Computed values

formula	system	functional	remark	E_seg at the most stable site vs. the same site type in bulk NiSi (negative if bound) [eV]
(011)-twinned MnP-type NiSi with Si replaced by Ni at the twin boundary	boundary loaded with 1.51 solute atoms per nm²	r2SCAN	not checked against measurements; the solute's site lies off the boundary plane	0.09